Computed values

compound	symmetry	system	theory	remark	result
zinc-blende GaP	F-43m	O on P's site next to Si on Ga's site, charge -1, spin 1/2, about C1 symmetry, nucleus: P with 4 Ga at 2.35 to 2.57 Å, 2.57 Å from the atom with the most spin	PBEsol on HSE06 geometries	this charge is never the stable one	integrated spin magnetization in the atom's Voronoi volume 0.035 electrons
Mg-doped Σ19(331)[1-10] symmetric tilt GB of fcc Al	-	solute at the most compressed Al site of the GB, 1 atom per 0.87 nm²	DFT (r2SCAN)	this method missed its lab check	segregation energy relative to a substitutional site in bulk Al (negative = favorable segregation) 0.00 eV
R-3c α-Ga2O3 with 1.56% Mo_Ga (Mo concentration 6.5×10²⁰ cm⁻³)	-	neutral dopants on a regular lattice, r2SCAN cell of the dopant-free crystal, SOC off	LAK on r2SCAN geometries	not checked against measurements	electron–dopant scattering potential (rms matrix element × cell volume) for states 0.59 Å⁻¹ apart and 1.04 eV from the band edge 34 eV Å³
gas-phase reaction Ru(dmpd)2 + SiH(NH2)3 → RuH(dmpd) + Si(NH2)3(CH(C(CH2)(CH3))2)	-	second reactant: a molecular model of a hydride on nitride; surface modeled: silicon nitride; dmpd: 2,4-dimethylpentadienyl	transition-state theory with Eckart tunneling on PW6B95-D3(BJ)//ωB97X-D3(BJ)	not checked against measurements; another of the model's groups binds in the highest saddle, which may lie too low	log10 of the bimolecular rate constant in cm³/(molecule·s) at 100 °C (high-pressure limit) -40.6; log10 of the bimolecular rate constant in cm³/(molecule·s) at 200 °C (high-pressure limit) -33.7; log10 of the bimolecular rate constant in cm³/(molecule·s) at 300 °C (high-pressure limit) -30.3; log10 of the bimolecular rate constant in cm³/(molecule·s) at 400 °C (high-pressure limit) -28.1
amorphous In-Ga-Zn-O (In:Ga:Zn = 5:1:3)	-	In atom (bonded to 5 O at 2.05 to 2.28 Å), non-defective cell, melt-quench realization 6	DFT (r2SCAN)	such values missed their lab check, which had only other elements; a learned potential made the glass	indium-115 quadrupolar coupling C_Q -351 MHz; quadrupole asymmetry parameter η 0.77
gaseous C7H20BNOSi (SMILES [BH3-][N+]1([Si](C)(C)C)CCOCC1)	-	from the crystal with space group P21/c, 4 formula units per primitive cell	rev-vdW-DF2	-	dipole moment magnitude 3.89 D; lowest harmonic vibrational wavenumber 69 1/cm; average B-N bond distance 1.648 Å; average Si-C bond distance 1.873 Å; average Si-N bond distance 1.856 Å
pristine (10-10)-oriented slab of wurtzite-phase ZnO	-	F atom (bonded to 2 Zn of the surface) of the adsorbed product of the step WF5* → WF4* + F* (earlier: WF6 dissociates at its bond to F), θ = 0.75 nm⁻²	PBEsol ΔSCF on r2SCAN+rVV10 geometries	its lab check passed, but had no case like this; the product may have lower forms	BE(F 1s) relative to E_vac of the surface prior to adsorption (single-line experimental calibration) 688.93 eV
anatase TiO2	I41/amd	N on O's site next to N on O's site, charge -1, spin 1/2, about C1 symmetry, nucleus: N with 3 Ti at 1.87 to 1.92 Å, part of the defect, 2.7 Å from the atom with the most spin	hybrid DFT (HSE06)	this charge is never the stable one	principal component of A(¹⁴N) with the smallest absolute value 3.92 MHz; intermediate-magnitude principal value of the ¹⁴N hyperfine tensor 3.99 MHz; principal ¹⁴N hyperfine coupling constant of largest magnitude 19.7 MHz; core spin-polarisation contribution to the ¹⁴N Fermi contact term -5.45 MHz
amorphous In-Ga oxide (In:Ga = 3:1)	-	O atom (bonded to 2 In and 1 Ga; 2.96 Å from the defect) at interstitial H (charge -1; as H on metal; nearest metals Ga at 1.7 Å, In at 2.3 Å, Ga at 2.9 Å, Ga at 3.2 Å and In at 3.3 Å)	HSE06 on r2SCAN geometries	such values missed their lab check; a learned potential made the glass; usually not the lowest form at this charge	¹⁷O C_Q 5.16 MHz
one adsorbed molybdenum atom at a step with a triangular microfacet (B type) on the (111) surface of silver	-	-	RPBE	the adatom is metastable, as it's lower once it enters or rearranges the surface	energy change for attachment to the step from the lower terrace, relative to the terrace site -0.557 eV
Mg_Hf defect near the interface between amorphous HfO2 and the amorphous InGaZn4O7 beneath it	-	layer: amorphous HfO2, distance from interface 1: 0.7 Å, bonded atoms: 5 O	hybrid DFT (HSE06)	one site in one model; a metastable level; involves a charge at which the stack's own anions bond to each other; this method missed its lab check	(0/-1) charge transition level above the a-HfO2 VBM 1.61 eV; CTL (0/-1) depth below the a-HfO2 CBM 3.95 eV
an In dangling bond (backed by two P and one O) with Si in place of the In near the interface of Al2O3 on In-terminated InP(001)	-	0.4 Å into the InP from interface 1, the upper cation-terminated (001) face of InP against Al2O3	HISS	one site in one model; one charge is only metastable; a nearby site is lower; a lower state of another sort isn't counted; the same calculation in HSE06 missed its lab check	trap energy E_T − E_V for the 0/-1 transition, with respect to the InP valence band 3.07 eV
RuF5 adsorbed on the CH3-precovered Al-terminated RuAl(100) surface (5.6 CH3/nm²)	-	slab cell with a surface area of 1.07 nm²	r2SCAN+rVV10//rev-vdW-DF2	the same calculation in rev-vdW-DF2 missed its lab check on clean surfaces; the layer rearranges into a higher form than its reference, and a lower one may exist	E_ad (negative = bound) -7.74 eV
ZnSe	F-43m	in tension along [111], other stresses relaxed	DFT (r2SCAN)	-	E (small strain) 102 GPa
amorphous In-Ga mixed oxide with a molar In-to-Ga ratio of 1:1	-	Ga atom (bonded to 5 O; 3.99 Å from the defect) at an O vacancy (charge 0; the missing O was bonded to 3 In and 1 Ga; nearest metals In at 1.7 Å, In at 2.0 Å, In at 2.4 Å, Ga at 2.4 Å and Ga at 3.4 Å)	LAK on r2SCAN geometries	such values missed their lab check; a learned potential made the glass	⁷¹Ga C_Q -16.0 MHz
ionizing electron–W(PF3)4 collision in the gas phase that yields the W(PF3)3 cation, a neutral PF3 fragment and 2 free electrons	-	-	ωB97M-V//ωB97X-D3(BJ)	not checked against measurements	thermochemical onset at 0 K 9.74 eV
pre-reactive complex for the protonolysis reaction Zr(NH2)3Cl + NH3 → Zr(NH2)4 + HCl in the gas phase	-	S = 0	ωB97X-D3(BJ)	-	d(H–Cl) for the bond formed by the reaction 3.09 Å; MBO(H–Cl) for the bond formed during the reaction 0.00
amorphous In-Ga-Zn-O (In:Ga:Zn = 1:3:6)	-	Zn atom (bonded to 4 O; 3.43 Å from the defect) at an O vacancy holding one H (charge -1; as H on metal; the missing O was bonded to 2 Ga and 1 Zn; nearest metals Ga at 1.7 Å, Zn at 1.9 Å, Ga at 2.5 Å, Zn at 3.2 Å and Ga at 3.3 Å)	DFT (r2SCAN)	not checked against measurements; a learned potential made the glass; it may ionize in a larger cell; metals trap two of the electrons, and in HSE06 such forms are almost never as stable as charge +1; without the cell's charged background, about 0.2 eV higher per unit of positive charge; with the core hole its sign may differ	initial-state chemical shift of the Zn 1s binding energy from its mean in the defect-free film 0.12 eV; change in the atom's initial-state Zn 1s binding energy on introducing the defect -0.04 eV
amorphous In-Zn mixed oxide with a molar In-to-Zn ratio of 1:5	-	O atom (bonded to 4 Zn; 3.76 Å from the defect) at interstitial H (charge -1; as a hydroxyl; nearest metals Zn at 2.4 Å, Zn at 2.4 Å, Zn at 2.4 Å, Zn at 2.6 Å and Zn at 2.7 Å)	DFT (r2SCAN)	such values missed their lab check; a learned potential made the glass; metals trap two of the electrons, and in HSE06 such forms are almost never as stable as charge +1; includes a lasting rearrangement of the glass	¹⁷O C_Q -1.58 MHz; quadrupole asymmetry parameter η 0.73
hydroxylated α-cristobalite SiO2(101) (single silanols, 4.9 OH/nm²)	-	band of the symmetric C-H stretch of CH3 bonded to C (2 modes per cell) at the reacting site after the step O-H* + Hf(MeCp)2Me(OMe) → O-Hf(MeCp)2Me* + MeOH, 1.6 nm² per periodic cell	rev-vdW-DF2	the product may have lower forms	mean bond distance of the stretching bonds 1.103 Å
polar orthorhombic (Pca21) Hf0.25Zr0.75O2 with Ca on 6.25% of the cation sites and compensating vacancies on 3.12% of the O sites	-	stress-free, one quasi-random Zr23Hf7Ca2O62 cell	DFT (LDA)	-	ε_r^S (static, mean) 24.0; static k value along the long a-axis at fixed strain 20.6; low-frequency dielectric constant along [010], clamped cell 24.6; static dielectric tensor component ε_33 at fixed strain, with 3 along the polar axis c 26.8
Si2H6 adsorbed on fluorinated bixbyite Y2O3(111), with 3.1 bridging F per nm²	-	coverage 0.52 per nm², intact	r2SCAN+rVV10	not checked against measurements	energy of adsorption, negative when adsorption is favorable -0.77 eV
β-Si3N4(0001) (6.0 NH2/nm², 6.0 NH/nm²)	-	C atom (in a molecule with no bond to the surface; bonded to 2 O and C) of intact adsorbed tBuCOOH, θ = 0.67 nm⁻²	PBEsol ΔSCF on r2SCAN+rVV10 geometries	not checked against measurements; less sure, as electrons probably drifted into a level that the hole pulls down	core-level C 1s binding-energy shift (relative to C bonded to 2 O and C in gaseous tBuCOOH) -2.16 eV
Co substituting for Mo at the coincidence interface of tetragonal MoSi2(110) with Ti-terminated TiN(111)	-	one solute per 0.71 nm² of interface, lattice-matched at 4:9 surface cells with a 0.1° twist, mismatch strain of 0.9% and 0.6% taken up by TiN	RPBE	the same calculation in r2SCAN missed its lab check; an idealized interface, with no sites tried inside the TiN; the conductor would break within itself first	change in Griffith work of interfacial separation per solute atom (Rice-Wang, negative if embrittling), solute on the TiN fracture surface 2.07 eV
ferroelectric o-phase (Pca21) HfO2 (001) layer between two grounded Mo (110) contacts	-	8 cation planes thick, bcc Mo strained to fit the film, abrupt single-domain model, polarization counted from cubic fluorite, with 1 O removed for each outermost cation at its top interface, at the bottom electrode	TASK on r2SCAN+rVV10 geometries	the same calculation in r2SCAN+rVV10 missed its lab check; includes any change in the interface's bonding	change in the interfacial barrier E_C − E_F on ferroelectric switching (P away from minus toward the electrode) -0.74 eV
ZrHfO4	Pc	Sc-H pair (Sc_Hf–H_i), polar orthorhombic phase, Hf and Zr in alternate (001) planes, charge -1, spin 1/2, about C1 symmetry, nucleus: O with 2 Hf at 2.11 to 2.27 Å and 2 Zr at 2.14 to 2.23 Å, 2.23 Å from the atom with the most spin	r2SCAN on HSE06 geometries	this charge is never the stable one; the sign means little, as η is near 1	¹⁷O NQCC -1.15 MHz
CaF2	Fm-3m	Ca-site Ir (Ir_Ca)	DFT (r2SCAN)	this charge state isn't settled	r_min(Ir–F), charge state q = +3 2.02 Å; Ir displacement from the ideal lattice site, charge state +3 0.00 Å; r_min(Ir–F), charge state q = +2 2.01 Å; Ir displacement from the ideal lattice site, charge state +2 0.00 Å; r_min(Ir–F), charge state q = +1 2.05 Å; Ir displacement from the ideal lattice site, charge state +1 0.00 Å
bare (100)-oriented germanium surface with asymmetric dimers in a primitive (2×2) pattern	-	C atom (bonded to O and 2 Co) of intact adsorbed dicobalt hexacarbonyl tert-butylacetylene, θ = 0.78 nm⁻²	r2SCAN+rVV10	partly dissociated, with a bond stretched by over 18%	internuclear distance of the carbon-oxygen bond 1.16 Å; minimum bond distance r_min(C–Co) 1.87 Å; longest C–Co bond length 2.03 Å; Δz above the uppermost heavy atom of the adsorbate-free surface 3.9 Å
one H atom on free-standing graphene with a six-atom hole (one ring) whose 6 rim atoms each carry one H	-	-	HSE06-D3(BJ) on r2SCAN+rVV10 geometries	barely checked against measurements	adsorption energy E_ads at the most favourable site (referenced to the free atom, positive means bound) 1.96 eV; energy relative to ½ H2, at its deepest site 0.30 eV; energy of the most stable site referenced to the pristine-sheet adatom -1.19 eV
the reaction Ni(CH2CHCH2)2(g) + 7 H2(g) → Ni(s) + 6 CH4(g)	-	-	CCSD(T) with measured sublimation enthalpies	-	reaction enthalpy at 298 K -6.49 eV
the third transition state in the aqueous cleavage of the Zr-O bond of Zr(OH)F2-OZr(OH)3 (a cluster model of ZrO2) by HF	-	3 further explicit waters, etchant at 1 mol/L, a path on which the metal first binds the new group; at this point: Zr-O breaks	B3LYP-D4/C-PCM	-	zirconium–oxygen separation along the bond to the leaving group 3.220 Å; magnitude of the unstable-mode frequency 59 1/cm
Co(CH2CHCH2)(CO)3 + SiH2I2 → CoI(CO)3 + SiH2ICH2CHCH2 (gas-phase ligand exchange)	-	-	PW6B95-D3(BJ)//ωB97X-D3(BJ)	not checked against measurements	reaction enthalpy ΔH_r (298 K) -31.4 kJ/mol